Calculated properties

crystal & case & method & remark & result \\
\hline
non-crystalline In–Ga–Zn oxide with [In]:[Ga]:[Zn] = 1:3:6 & O atom (bonded to 1 In, 1 Ga and 1 Zn; 2.88 Å from the defect) at an O vacancy (charge +2; the missing O was bonded to 1 Ga and 3 Zn; nearest metals Zn at 2.0 Å, Zn at 2.1 Å, Zn at 2.1 Å, Ga at 2.5 Å and Zn at 3.2 Å) & LAK on r²SCAN geometries & such values missed their lab check; a learned potential made the glass & ¹⁷O quadrupolar coupling constant C_Q 4.59 MHz \\
amorphous Ga2O3 & O atom (bonded to 3 Ga; 2.40 Å from the defect) at an O vacancy (charge 0; the missing O was bonded to 4 Ga; nearest metals Ga at 1.2 Å, Ga at 1.7 Å, Ga at 2.2 Å, Ga at 2.5 Å and Ga at 3.5 Å) & HSE06 on r²SCAN geometries & such values missed their lab check; a learned potential made the glass & ¹⁷O quadrupolar coupling constant C_Q 6.97 MHz \\
non-crystalline In–Ga–Zn oxide with [In]:[Ga]:[Zn] = 3:1:1 & O atom (bonded to 3 In and 1 Zn; 3.50 Å from the defect) at an O vacancy with one H 2.8 Å away (charge -1; as H on metal; the missing O was bonded to 3 In; the metals nearest to the vacant site are In at 1.6 Å, In at 1.8 Å, In at 2.3 Å, In at 3.2 Å and Ga at 3.6 Å) & HSE06 on r²SCAN geometries & such values missed their lab check; a learned potential made the glass; it may ionize in a larger cell; metals trap two of the electrons, and in HSE06 such forms are almost never as stable as charge +1 & ¹⁷O quadrupolar coupling constant C_Q 3.45 MHz \\
amorphous Ga-Zn oxide (Ga:Zn = 5:1) & O atom (bonded to 2 Ga and 1 Zn; 3.31 Å from the defect) at an O vacancy holding one H (charge +1; as H on metal; the missing O was bonded to 3 Ga; nearest metals Ga at 1.8 Å, Ga at 1.8 Å, Ga at 2.0 Å, Zn at 2.9 Å and Ga at 3.0 Å) & r2SCAN & such values missed their lab check; a learned potential made the glass & ¹⁷O quadrupolar coupling constant C_Q 4.48 MHz; quadrupolar asymmetry parameter ηQ 0.47 \\
a-InGaZnO4 & O atom (neighbours Ga at 1.84 Å (which has 4 O), Zn at 1.93 Å (4 O), Zn at 2.04 Å (4 O); 2.97 Å from the defect) at an O vacancy holding one H (charge -1; as H on metal; the missing O was bonded to 1 Ga and 3 Zn; nearest metals Zn at 1.6 Å, Zn at 1.8 Å, Ga at 1.9 Å, Zn at 2.0 Å and In at 3.4 Å) & HSE06 on r²SCAN geometries & such values missed their lab check; a learned potential made the glass; metals trap two of the electrons, and in HSE06 such forms are almost never as stable as charge +1; the sign means little, as η is near 1 & ¹⁷O quadrupolar coupling constant C_Q -3.84 MHz; quadrupolar asymmetry parameter ηQ 0.92 \\
amorphous GaZnO_x (Ga/Zn = 1/2) & O atom (bonded to 4 Zn; 3.18 Å from the defect) at an O vacancy holding one H (charge +1; as H on metal; the missing O was bonded to 1 Ga and 2 Zn; nearest metals Ga at 1.8 Å, Zn at 1.9 Å, Zn at 2.6 Å, Zn at 3.4 Å and Ga at 3.4 Å) & LAK on r²SCAN geometries & such values missed their lab check; a learned potential made the glass & ¹⁷O quadrupolar coupling constant C_Q 2.22 MHz \\
amorphous In-Zn oxide (In:Zn = 5:1) & O atom (bonded to 3 In; to 4 In without the defect; 3.45 Å from the defect) at an O vacancy holding one H (charge +1; as H on metal; the missing O was bonded to 2 In and 1 Zn; nearest metals Zn at 1.9 Å, In at 2.2 Å, In at 2.5 Å, Zn at 3.2 Å and In at 3.2 Å) & HSE06 on r²SCAN geometries & such values missed their lab check; a learned potential made the glass & ¹⁷O quadrupolar coupling constant C_Q 4.86 MHz \\
non-crystalline In–Ga–Zn oxide with [In]:[Ga]:[Zn] = 2:1:2 & O atom (bonded to 1 In, 1 Ga and 1 Zn at 1.85 to 2.07 Å), defect-free, quenched sample 6 & r²SCAN with semicore states & such values missed their lab check; a learned potential made the glass & ¹⁷O quadrupolar coupling constant C_Q 5.14 MHz \\
amorphous GaZnO_x (Ga/Zn = 1/1) & O atom (bonded to 1 Ga and 2 Zn; to 1 Ga and 3 Zn without the defect; 2.42 Å from the defect) at interstitial H (charge +1; as a hydroxyl; nearest metals Zn at 2.3 Å, Zn at 2.4 Å, Zn at 2.4 Å, Zn at 2.6 Å and Ga at 3.6 Å) & r2SCAN & such values missed their lab check; a learned potential made the glass; the sign means little, as η is near 1 & ¹⁷O quadrupolar coupling constant C_Q 3.76 MHz; quadrupolar asymmetry parameter ηQ 0.99 \\
amorphous InGaO_x (In/Ga = 1/2) & O atom (bonded to 2 In and 1 Ga at 1.82 to 2.21 Å), defect-free, quenched sample 8 & LAK on r²SCAN geometries & such values missed their lab check; a learned potential made the glass & ¹⁷O quadrupolar coupling constant C_Q 4.94 MHz \\
non-crystalline In–Ga–Zn oxide with [In]:[Ga]:[Zn] = 3:2:1 & O atom (bonded to 2 In and 1 Ga at 1.88 to 2.26 Å), defect-free, quenched sample 5 & LAK on r²SCAN geometries & such values missed their lab check; a learned potential made the glass & ¹⁷O quadrupolar coupling constant C_Q 4.23 MHz \\
amorphous In-Zn oxide (In:Zn = 1:3) & O atom (bonded to 1 In and 3 Zn at 1.96 to 2.23 Å), defect-free, quenched sample 7 & r²SCAN with semicore states & such values missed their lab check; a learned potential made the glass & ¹⁷O quadrupolar coupling constant C_Q -2.20 MHz \\
amorphous GaZnO_x (Ga/Zn = 1/5) & O atom (bonded to 4 Zn; 3.26 Å from the defect) at an O vacancy holding two H (charge 0; as two H on metals; the missing O was bonded to 4 Zn; nearest metals Zn at 2.0 Å, Zn at 2.1 Å, Zn at 2.4 Å, Zn at 2.8 Å and Zn at 2.9 Å) & HSE06 on r²SCAN geometries & such values missed their lab check; a learned potential made the glass; includes a lasting rearrangement of the glass & ¹⁷O quadrupolar coupling constant C_Q 2.09 MHz \\
non-crystalline In–Ga–Zn oxide with [In]:[Ga]:[Zn] = 2:1:1 & O atom (bonded to 1 In, 1 Ga and 2 Zn; 2.74 Å from the defect) at an O vacancy with one H 2.2 Å away (charge -1; as H on metal; the missing O was bonded to 1 In and 2 Ga; the metals nearest to the vacant site are Ga at 1.0 Å, Ga at 1.8 Å, In at 2.7 Å, In at 3.0 Å and Zn at 3.4 Å) & r2SCAN & such values missed their lab check; a learned potential made the glass; metals trap two of the electrons, and in HSE06 such forms are almost never as stable as charge +1 & ¹⁷O quadrupolar coupling constant C_Q 3.15 MHz; quadrupolar asymmetry parameter ηQ 0.25 \\
amorphous InZnO_x (In/Zn = 1/2) & O atom (bonded to 4 Zn; 3.06 Å from the defect) at an O vacancy holding two H (charge 0; as two H on metals; the missing O was bonded to 1 In and 3 Zn; nearest metals Zn at 1.9 Å, Zn at 2.0 Å, In at 2.1 Å, Zn at 2.7 Å and Zn at 2.9 Å) & LAK on r²SCAN geometries & such values missed their lab check; a learned potential made the glass & ¹⁷O quadrupolar coupling constant C_Q -2.58 MHz \\
amorphous GaZnO_x (Ga/Zn = 2/1) & O atom (bonded to 2 Ga and 1 Zn; 3.42 Å from the defect) at interstitial H (charge +1; as a hydroxyl; nearest metals Ga at 2.3 Å, Zn at 2.6 Å, Zn at 2.6 Å, Ga at 3.0 Å and Zn at 3.3 Å) & LAK on r²SCAN geometries & such values missed their lab check; a learned potential made the glass & ¹⁷O quadrupolar coupling constant C_Q 5.36 MHz \\
amorphous In-Ga-Zn oxide (In:Ga:Zn = 1:2:1) & O atom (bonded to 2 Ga and 1 Zn; 3.26 Å from the defect) at an O vacancy (charge +2; the missing O was bonded to 1 In and 2 Ga; nearest metals Ga at 2.0 Å, In at 2.4 Å, Ga at 3.0 Å, Ga at 3.1 Å and Ga at 3.2 Å) & r2SCAN & such values missed their lab check; a learned potential made the glass & ¹⁷O quadrupolar coupling constant C_Q -4.74 MHz; quadrupolar asymmetry parameter ηQ 0.79 \\
non-crystalline In–Ga–Zn oxide with [In]:[Ga]:[Zn] = 1:3:2 & O atom (bonded to 2 Ga and 1 Zn; 3.86 Å from the defect) at an O vacancy (charge 0; the missing O was bonded to 2 Ga and 1 Zn; nearest metals Ga at 1.7 Å, Ga at 1.7 Å, Zn at 2.8 Å, Ga at 3.2 Å and Ga at 3.3 Å) & LAK on r²SCAN geometries & such values missed their lab check; a learned potential made the glass & ¹⁷O quadrupolar coupling constant C_Q 3.72 MHz \\
non-crystalline In–Ga–Zn oxide with [In]:[Ga]:[Zn] = 5:1:6 & O atom (bonded to 1 In and 3 Zn; 3.04 Å from the defect) at an O vacancy (charge 0; the missing O was bonded to 2 In and 2 Zn; nearest metals In at 1.6 Å, In at 1.9 Å, Zn at 2.3 Å, Zn at 2.7 Å and Zn at 2.9 Å) & HSE06 on r²SCAN geometries & such values missed their lab check; a learned potential made the glass & ¹⁷O quadrupolar coupling constant C_Q 1.79 MHz \\
amorphous In-Ga-Zn oxide (In:Ga:Zn = 5:1:3) & O atom (bonded to 2 In and 1 Zn; to 3 In and 1 Zn without the defect; 1.62 Å from the defect) at interstitial H (charge +1; as a hydroxyl; nearest metals In at 2.5 Å, In at 2.6 Å, Zn at 2.6 Å, In at 2.7 Å and Zn at 2.7 Å) & r2SCAN & such values missed their lab check; a learned potential made the glass & ¹⁷O quadrupolar coupling constant C_Q -2.10 MHz; quadrupolar asymmetry parameter ηQ 0.28 \\
amorphous In2O3 & O atom (bonded to 5 In; 2.48 Å from the defect) at an O vacancy holding two H (charge +2; as one H on metal and a hydroxyl; the missing O was bonded to 3 In; nearest metals In at 2.2 Å, In at 2.3 Å, In at 2.4 Å, In at 3.2 Å and In at 3.2 Å) & r2SCAN & such values missed their lab check; a learned potential made the glass & ¹⁷O quadrupolar coupling constant C_Q -2.79 MHz; quadrupolar asymmetry parameter ηQ 0.33 \\
amorphous InZnO_x (In/Zn = 1/1) & O atom (bonded to 3 In and 2 Zn; to 3 In without the defect; 3.49 Å from the defect) at an O vacancy with one H 4.1 Å away (charge -1; as H on metal; the missing O was bonded to 2 In and 2 Zn; the metals nearest to the vacant site are Zn at 1.6 Å, In at 1.8 Å, In at 2.5 Å, In at 3.1 Å and Zn at 3.3 Å) & r2SCAN & such values missed their lab check; a learned potential made the glass; metals trap two of the electrons, and in HSE06 such forms are almost never as stable as charge +1 & ¹⁷O quadrupolar coupling constant C_Q -0.51 MHz; quadrupolar asymmetry parameter ηQ 0.66 \\
amorphous InGaO_x (In/Ga = 3/1) & O atom (bonded to 3 In and 1 Ga; 3.41 Å from the defect) at interstitial H (charge -1; as a hydroxyl; nearest metals In at 2.5 Å, In at 2.5 Å, In at 2.8 Å, In at 3.0 Å and In at 3.3 Å) & LAK on r²SCAN geometries & such values missed their lab check; a learned potential made the glass; it may ionize in a larger cell; metals trap two of the electrons, and in HSE06 such forms are almost never as stable as charge +1; includes a lasting rearrangement of the glass & ¹⁷O quadrupolar coupling constant C_Q 2.27 MHz \\
amorphous In-Ga-Zn oxide (In:Ga:Zn = 2:1:3) & O atom (bonded to 2 In and 2 Zn; 3.86 Å from the defect) at two interstitial H from a split H2 (charge 0; as one H on metal and a hydroxyl; the metals nearest to either H are Zn at 1.7 Å, Zn at 1.8 Å, Zn at 2.2 Å, In at 2.6 Å and In at 2.8 Å) & LAK on r²SCAN geometries & such values missed their lab check; a learned potential made the glass & ¹⁷O quadrupolar coupling constant C_Q -2.05 MHz \\